| Formula | Symmetry | Case | Method | Remark | Mean outward shift of the defect site's first shell of neighbours [Å] | Largest shift of a host atom [Å] |
|---|---|---|---|---|---|---|
| tetragonal MoNbW6 | P4/mmm | neutral V_W defect (site 2 of 3), 32-atom cell | r2SCAN | - | -0.008 | 0.032 |
| Ga2PbBr6 | R3 | neutral Pb-on-Ga antisite (site 1 of 2), 36-atom cell | r²SCAN+D3(BJ) | - | -0.117 | 0.591 |
| YRu6P4 | P-6m2 | neutral Ru-on-P antisite (9-fold site), 33-atom cell | r2SCAN | - | 0.008 | 0.049 |
| monoclinic GaGeSnY2 | P21/m | neutral V_Ga defect, 30-atom cell | PBEsol | - | -0.015 | 0.213 |
| tetragonal CuGa3La2Zn4 | P-4m2 | neutral V_Ga defect (5-fold site), 30-atom cell | r2SCAN | - | -0.064 | 0.267 |
| tetragonal Co5Ir3 | I4/mmm | neutral Co_Ir defect (next to 8 Co and 4 Ir), 32-atom cell | r2SCAN | - | -0.033 | 0.044 |
| La2Pd3AuAs4 | P-4m2 | neutral Au-on-Pd antisite (4-fold site), 30-atom cell | r2SCAN | - | 0.058 | 0.063 |
| tetragonal HfN5Ti3Zr | I4mm | neutral Ti_Hf defect, 50-atom cell | r2SCAN | - | -0.027 | 0.045 |
| triclinic As4Ba2In2Sr | P-1 | neutral V_Sr defect, 36-atom cell | r2SCAN | - | -0.284 | 1.382 |
| UNi4Al | F-43m | neutral Ni-on-Al antisite, 24-atom cell | r2SCAN | - | -0.015 | 0.137 |
| trigonal MgSrZn | P31m | neutral V_Mg defect, 27-atom cell | r2SCAN | - | 0.029 | 0.373 |
| monoclinic Ge5Si11 | Cm | neutral V_Si defect (site 3 of 11), 32-atom cell | r2SCAN | doubtful: a label or description may not fit the structure that was computed | -0.573 | 2.000 |